Simulation summary

- ScTi2Co3 [P4/mmm]: r2SCAN+rVV10 bandwidth of hyperbolic dispersion 0.00 eV, CIELAB chroma 4, lightness in CIE L*a*b* colour space 76, a* (redness/greenness) -1, colour coordinate b* -4, minimum principal-axis plasma energy ħω_p,min 3.16 eV
- TaRhGa [P-62m]: the bands' velocities (r2SCAN, with PBEsol's spin-orbit correction) ħω_p (r2SCAN, incl. any SOC correction) 3.06 eV
- alpha-PbO2-type calcium chloride: r²SCAN shear modulus 12 GPa, E-modulus 32 GPa
- Zn2TeSe [I-42d]: PBEsol, with HSE06's band energies momentum scattering time of holes 31 fs, hole mobility parallel to the c axis of a uniaxial crystal 110 cm2/V·s, full-matrix-element hole mobility along the axis where it is largest 110 cm2/V·s, abs(S) at nh = 10¹⁸ cm⁻³ (same model) 430 μV K⁻¹, valence-band DOS mass m*_DOS based on HSE06 band energies 0.56 m₀, μe ⊥ c (tetragonal, trigonal or hexagonal) 1000 cm2/V·s
- YCo4B [P6/mmm], (10-11) face: r²SCAN surface energy γ 2.16 J/m²
- Ge2Te3 [P-31m]: r2SCAN+rVV10 (remark: without scattering by electrons) κL along a at room temperature (BTE, r2SCAN) 2.37 W/m-K, κ_lat,b (300 K, BTE, r2SCAN) 2.37 W/m-K, c-axis phonon thermal conductivity κph at room temperature (Boltzmann transport equation, r²SCAN meta-GGA) 0.93 W/m-K, average lattice thermal conductivity κL at room temperature without isotope scattering (Boltzmann transport equation, r2SCAN) 1.91 W/m-K, lattice thermal conductivity along the most conductive direction at room temperature (dispersion-corrected r2SCAN) 2.4 W/m-K
- Sr3SbN [P63/mmc]: AMSET (on HSE06's bands) electron drift mobility in the photodiode 37.9 cm2/V·s, hole drift mobility in the photodiode 75.7 cm2/V·s
- NiFeS4 [P21/c]: r²SCAN mass per unit volume 4.74 g/cm3, energy above the lowest-energy combination of other phases 14 meV/atom, cohesion energy 3.98 eV atom⁻¹